Within HSE06 on r2SCAN geometries, an O atom (bonded to 2 In and 1 Zn; 2.97 Å from the defect) at an O vacancy holding one H (charge -1; as H on metal; the missing O was bonded to 1 In, 2 Ga and 1 Zn; nearest metals Zn at 1.9 Å, Ga at 1.9 Å, In at 2.5 Å, Ga at 2.9 Å and Ga at 3.1 Å) in amorphous InGaZnO4 (remark: such values missed their lab check; a learned potential made the glass; it may ionize in a larger cell; metals trap two of the electrons, and in HSE06 such forms are almost never as stable as charge +1; includes a lasting rearrangement of the glass) is found to have a ¹⁷O quadrupolar coupling constant C_Q of 5.23 MHz.
The reaction SiH3* → SiH2* + H* (decomposition of an adsorbed fragment; the group's H moves to a surface Ge atom that is three or more bonds from its site, and its Si atom bonds to a surface Ge atom that is two bonds from its site) at the two atoms of one dimer (Ge-SiH3 and Sn-H) on otherwise bare Ge(001)-(2×1) (2.56 nm² surface cell) was studied in rev-vdW-DF2//r2SCAN+rVV10 (remark: r2SCAN+rVV10 missed its lab check on barriers; a bare dimer is flat rather than buckled in some state; a spin crossing wasn't calculated; a structure isn't fully relaxed), where its activation energy equals 1.36 eV and its activation energy for the back reaction equals 0.77 eV.
An In atom (bonded to 6 O at 2.16 to 2.24 Å) in non-crystalline In-Zn oxide of metal composition In:Zn = 1:5 (quenched sample no. 3, free of defects) was studied in r²SCAN (remark: such values missed their lab check, which had only other elements; a learned potential made the glass), where its nuclear quadrupole interaction constant C_Q(¹¹⁵In) equals 175 MHz and its asymmetry parameter of the nuclear quadrupole interaction equals 0.72.
Within r2SCAN (VASP), Ti_Al at the ISF on the (111) plane in cubic aluminum nitride in F4̄3m (in the q = +1 charge state) (remark: not checked against measurements; uncertain by about 0.02 eV from the potential step across the fault) is found to have a dopant segregation energy at the site closest to the fault plane, taken from the side of the polar fault with the lower dopant energy, negative values meaning segregation is favored of 0.233 eV and a minimum segregation energy over sites near the planar fault, for the side of the polar fault on which the defect has the lower energy, negative if bound to the fault of 0.015 eV.
Within HSE, N on O's site next to interstitial H in theta-Al2O3 in C2/m (charge -1, spin 1/2, on the O site with 3 Al at a mean 1.83 Å, about Cs symmetry, nucleus: N with 1 H at 1.09 Å and 3 Al at 1.80 to 1.91 Å, part of the defect, 1.09 Å from the atom with the most spin) (remark: this charge is never the stable one) is found to have a principal component of A(¹⁴N) with the smallest absolute value of 44.6 MHz, a principal component of A(¹⁴N) with the second-largest magnitude of 44.6 MHz, a largest-magnitude principal value of the ¹⁴N hyperfine tensor of 64.0 MHz and a core spin-polarisation contribution to the ¹⁴N Fermi contact term of -5.67 MHz.
A pair made of interstitial Cu and a Sc atom occupying a Hf lattice site in monoclinic hafnium dioxide (charge -1, spin 1/2, about C1 symmetry, nucleus: Sc with 7 O at 2.11 to 2.31 Å and 1 Cu at 2.58 Å, part of the defect, 2.58 Å from the atom with the most spin) was studied in HSE (remark: this charge is never the stable one), where its integrated spin magnetization in the atom's Voronoi volume equals 0.005 electrons and its d-orbital spin population in the atom's PAW sphere equals 0.005 electrons.
Within RPBE//rev-vdW-DF2, CH₂OH on O/Ir(111) at an O precoverage of 9.7 atoms/nm² (surface cell area 1.03 nm²) (remark: the same calculation in rev-vdW-DF2 missed its lab check on clean surfaces; the layer rearranges into a higher form than its reference, and a lower one may exist; the search may have missed a lower arrangement of the layer) is found to have a formation energy relative to CH₄(g), H₂O(g) and H₂(g) of 2.12 eV and a weakening of adsorption relative to the clean surface (positive if weaker) of 0.51 eV.
Within TASK on r2SCAN+rVV10 geometries, 2H-WSe₂ (space group P63/mmc) doped with 2.0×10²¹ cm⁻³ tellurium occupying 6.25% of the selenium sites (bulk layered host at its undoped r2SCAN+rVV10 lattice constants, regularly spaced neutral dopants, without spin-orbit effects) (remark: not checked against measurements) is found to have a shift with doping of the lowest-lying state of the split conduction band minimum (CBM) of -0.049 eV, a CB-edge spectral weight in the lowest split level of 83 %, an energy of the second-lowest split conduction-band-edge level in the doped crystal relative to the undoped edge of 0.028 eV and a Bloch spectral weight of the next-to-lowest level of the split CB edge of 14 %.
I trapped at a vacancy of Si in CoSi in P213 (I next to 7 Co and 6 Si, including the vacancy's formation, I taken from HI with release of H2, removed Si referred to the pure element) was studied in RPBE on rescaled r2SCAN geometries (remark: not checked against measurements), where its solution energy without ZPE correction equals 6.15 eV and its impurity solution energy after r2SCAN zero-point correction equals 6.19 eV.
gaseous SnH(OMe) (name: hydrido(methoxo)tin) was studied in G0W0@ωB97X-D3(BJ)//ωB97X-D3(BJ), where its ionization energy of occupied level 1, counted from the highest, degenerate levels grouped equals 9.1 eV.
nitrogen on the oxygen site near the interface of a-Al₂O₃ on a-InGaZnO₄ (0.4 Å into the amorphous Al2O3 from interface 2, at a site bonded to 2 Al + 2 In, Fermi level at the VBM of amorphous InGaZnO4, against N2 molecules and O2 molecules) was studied in r²SCAN (remark: one site in one model; includes a wider rearrangement of the stack; an unsure charge correction; not checked against measurements), where its E_form(q = +5) equals 0.91 eV and its E_form(q = +4) equals 1.25 eV.
the reaction Rh(MeCp)(chd)(g) + 3 N2H4(g) → Rh(s) + C6H6(g) + 6 HCN(g) + 15/2 H2(g) (chd: 1,3-cyclohexadiene) was studied in RPBE//rev-vdW-DF2 (remark: this method missed its lab check, putting depositions too far uphill), where its reaction energy (electronic) equals 5.57 eV, its reaction free energy ΔG(T = 200 °C, p_i = 1 bar for each gas) equals -3.48 eV, its reaction free energy ΔG(T = 300 °C, p_i = 1 bar for each gas) equals -4.95 eV and its reaction free energy ΔG(T = 400 °C, p_i = 1 bar for each gas) equals -6.43 eV.
A Hf atom (bonded to 5 O at 1.89 to 2.25 Å; 3.3 Å into the amorphous HfO2 from the SiO2/HfO2 interface nearest the channel's lower face) in a stack of HfO2/nitrided SiO2 on Si(001) was studied in PBEsol ΔSCF on HSE06 geometries (remark: atoms' shifts narrowly missed their lab check; one small model of the interface; a final state kept from drawing electrons into an empty level; the frozen core made Hf's shifts 21% too large in test molecules), where its Hf 4f XPS peak shift towards higher binding energy from the average position inside the amorphous HfO₂ equals 0.24 eV, its initial-state component of the hafnium 4f chemical shift from the mean peak position inside the amorphous HfO₂ equals 0.18 eV and its electronic relaxation contribution to the Hf 4f BE shift from the average over interior hafnium atoms of the amorphous HfO₂ equals 0.06 eV.
Within HSE06 on r2SCAN geometries, an O atom (neighbours Zn at 2.06 Å (which has 4 O), In at 2.17 Å (5 O), In at 2.22 Å (6 O), In at 2.33 Å (5 O); 2.49 Å from the defect) at an O vacancy (charge 0; the missing O was bonded to 3 In and 1 Zn; nearest metals In at 2.1 Å, Zn at 2.1 Å, In at 2.1 Å, In at 2.4 Å and In at 3.8 Å) in non-crystalline In-Zn oxide of metal composition In:Zn = 5:1 (remark: such values missed their lab check; a learned potential made the glass; it may ionize in a larger cell) is found to have a ¹⁷O quadrupolar coupling constant C_Q of 4.36 MHz and an asymmetry parameter of the nuclear quadrupole interaction of 0.19.
the reactant complex of the gas-phase abstraction Ti(CH3CH(CH3)O)4 + H → Ti(CH3CH(CH3)O)3(CH3C(CH3)O) + H2 (doublet) was studied in PBE0-D3(BJ)//ωB97X-D3(BJ) (remark: not checked against measurements), where its ΔH(298 K) relative to separated reactants equals -1.9 kJ/mol.
the Al(CH₃)F₂ + HF → AlF₃ + CH₄ TS (protolysis, gas phase) (singlet PES) was studied in ωB97X-D3(BJ), where its length of the breaking Al–C bond equals 2.03 Å, its order of the breaking aluminum-carbon bond from Mayer analysis equals 0.85, its length of the breaking H–F bond equals 1.07 Å, its order of the breaking hydrogen-fluorine bond from Mayer analysis equals 0.57, its Al-F distance (forming bond) equals 1.89 Å and its Mayer bond order of the developing aluminum–fluorine bond equals 0.52.
the reaction CF3CCHC(CF3)O* → CF3CCHC(CF2)O* + F* on Al/Cu-terminated θ-CuAl2(101) was studied in r2SCAN+rVV10//rev-vdW-DF2 (remark: not checked against measurements), where its reaction energy at infinite separation of the adsorbed species equals -1.49 eV.
the second transition state in the aqueous cleavage of the Zn-O bond of Zn(OH)(H2O)2-OIn(OH)2(H2O) (a cluster model of an oxide of In, Ga, Zn or Sn, such as IGZO or ITO) by oxalic acid (3 further explicit waters, etchant at 1 mol/L, a path on which the metal first binds the new group; at this point: Zn-O forms) was studied in ωB97M-V/SMD//B3LYP-D4, where its Zn–O(leaving group) Wiberg bond index equals 0.16.
Within binary-encounter-Bethe (BEB) theory on Hartree-Fock orbitals with an ωB97M-V threshold, gaseous Si(NH2)(OMe)2 (name: amidodimethoxosilicon) (remark: this method missed its lab check) is found to have a σ_max (total electron-impact ionization) of 13.7 Å².
SiH3SiHSiH3 adsorbed on Si-terminated MnP-type RhSi(011) (axes b < a < c) precovered with 8.8 Cl per nm² (1.58 nm² cell) was studied in r2SCAN+rVV10//rev-vdW-DF2 (remark: the same calculation in rev-vdW-DF2 missed its lab check on clean surfaces; an adsorbed state may be short-lived; an adsorbate has partly split), where its weakening of adsorption relative to the clean surface (positive if weaker) equals 0.29 eV.
the reaction Ru(CH2CHCH2)2(cod)* → Ru(CH2CHCH2)(CH2CHCH)(cod)* + H* on Ru(0001) precovered with 7.5 NH per nm² (1.59 nm² cell, cod: 1,5-cyclooctadiene) was studied in r2SCAN+rVV10//rev-vdW-DF2 (remark: the same calculation in rev-vdW-DF2 missed its lab check on clean surfaces' barriers; the layer has a lower arrangement that the search missed), where its E_a from the adsorbed reactant equals 0.04 eV.
Within r²SCAN, Na on Zn's site next to Si on Zn's site in wurtzite ZnO in P63mc (charge +1, C1 symmetry, local vibrational mode: the 2nd highest of 4) (remark: its lab check passed, but had no case like this) is found to have a harmonic vibrational frequency of 826 cm⁻¹, a harmonic frequency with the defect's ²⁸Si replaced by ³⁰Si of 814 cm⁻¹ and a ¹⁸O-labelled mode wavenumber in the harmonic approximation (label replacing one ¹⁶O at 1.67 Å from the Si of the defect) of 810 cm⁻¹.
Within PBEsol + non-self-consistent spin-orbit coupling on rescaled r2SCAN geometries, a free-standing (100) slab, 0.79 nm thick, of cubic platinum dialuminide in Fm3̄m (atomic layers: 5, termination: Al on both faces) is found to have a density of states at the Fermi level of 0.427 states/(eV atom).
Arᵢ diffusion in orthorhombic titanium disilicide in Fddd (Ar_Si at rest (Si ejected), cell setting with a shortest and c longest) was studied in r2SCAN+rVV10 on rescaled r2SCAN geometries (remark: not checked against measurements; the small cell strains the interstitial, raising its energy; the small cell strains the saddle, raising its energy; an unconverged hop may be higher; a lower path may have been missed; by separate channels that join only at a higher energy), where its E_m in the (010) plane (w/o ZPE) equals 1.03 eV and its E_m in the (010) plane (incl. r2SCAN ZPE) equals 1.03 eV.
F diffusion along the coincidence interface of Ir(111) with N-terminated TiN(111) (matched at 16:13 surface cells, rotated by 13.9°, TiN strained by 0.8% and 0.8%) was studied in r²SCAN (remark: this method missed its lab check; an idealized interface), where its solute segregation energy from the preferred site in bulk iridium (negative for binding) equals -3.37 eV.
A Zn atom (bonded to 4 O; 3.75 Å from the defect) at an O vacancy holding two H (charge +2; as one H on metal and a hydroxyl; the missing O was bonded to 2 Ga and 1 Zn; nearest metals Ga at 1.7 Å, Zn at 2.0 Å, Ga at 2.9 Å, Zn at 3.0 Å and Ga at 3.3 Å) in non-crystalline Ga-Zn oxide of metal composition Ga:Zn = 1:5 was studied in LAK on r2SCAN geometries (remark: such values missed their lab check; a learned potential made the glass), where its ⁶⁷Zn NQCC (C_Q) equals 29.3 MHz.
A C atom (in C5HF6O2; bonded to O and 2 C; one of 2 alike) of reacted hexafluoroacetylacetone (enol) (split into C5HF6O2 (on Si) and H (on O)) on dried amorphous SiO2, with strained, exposed Si and 1.4 free OH per nm² (coverage 0.69 per nm²) was studied in HSE06 ΔSCF on r2SCAN+rVV10 geometries (remark: not checked against measurements; one small patch, and a learned potential made the glass; the surface is metastable, as it has a lower form; other products may be lower), where its core-level C 1s binding-energy shift (relative to C bonded to O and 2 C in gaseous Hhfac, a mean over 2 such atoms) equals -0.52 eV.
Within RPBE ΔSCF on r2SCAN+rVV10 geometries, an F atom (bonded to Mo, and to Si of the surface; one of 3 alike) of intact adsorbed MoF6 on adsorbate-free CoSi₂(111) cut to expose an intact Si-Co-Si sandwich layer (adsorption density 0.91 nm⁻²) (remark: not checked against measurements; partly dissociated, with a bond stretched by over 18%; at best metastable, as a reacted form is lower) is found to have a F 1s binding energy shift relative to F bonded to Mo in gas-phase MoF₆ (work function of the adsorbate-free surface added) of -2.21 eV.
Within G0W0@ωB97X-D3(BJ)//ωB97X-D3(BJ), gaseous InH2(NHtBu) (name: (tert-butylamido)dihydridoindium) is found to have an ionization energy of occupied level 1, counted from the highest, degenerate levels grouped of 8.4 eV.
An O atom (bonded to 3 Ga; 3.63 Å from the defect) at interstitial H (charge +1; as a hydroxyl; nearest metals Ga at 2.5 Å, Ga at 2.6 Å, Ga at 3.1 Å, Ga at 3.4 Å and Ga at 3.5 Å) in non-crystalline Ga-Zn oxide of metal composition Ga:Zn = 5:1 was studied in r²SCAN (remark: such values missed their lab check; a learned potential made the glass), where its ¹⁷O quadrupolar coupling constant C_Q equals 6.02 MHz and its asymmetry parameter of the nuclear quadrupole interaction equals 0.09.
A Sc atom occupying a Nb lattice site in rhombohedral LN in R3c (at the chemical-potential limit giving the lowest formation energy, Δμ(Sc) = -8.06 eV, Δμ(Nb) = -7.72 eV (elemental references)) was studied in r2SCAN with HSE06 band edges (remark: not checked against measurements), where its formation energy (E_F = E_g/2) equals 1.24 eV.
the aqueous oxidation of the Ge-H bond of Ge(GeH3)3-H (a cluster model of germanium) by H2O2 with F⁻ (+3 explicit H2O, [preassociated etchant] = 1 M, one-step oxidation) was studied in ωB97M-V/SMD//B3LYP-D4 (remark: this method missed its lab check; B3LYP-D4 and ωB97M-V disagree, so the saddle may be misplaced; probably too high, as this functional overestimates saddles with a long O-O bond; ωB97M-V's barriers for Ge and SiGe are far above those from measured etch rates), where its activation free energy at 25 °C (largest rise from the reactants or any earlier minimum) equals 156.4 kJ/mol and its log10 of the per-bond transition state theory rate in s⁻¹ at 25 °C with 1 M preformed etchant complex equals -14.6.